First-principles data

amorphous InGaZnO4 of low density (5.53 g/cm³), Zn atom (bonded to 4 O; 3.29 Å from the defect) at an O vacancy holding two H (charge +2; as one H on metal and a hydroxyl; the missing O was bonded to 1 In, 1 Ga and 1 Zn; nearest metals Zn at 1.9 Å, In at 2.1 Å, Ga at 2.7 Å, Zn at 3.4 Å and Zn at 3.4 Å) by HSE06 on r²SCAN geometries (remark: such values missed their lab check; a learned potential made the glass) -> zinc-67 quadrupolar coupling C_Q 29.0 MHz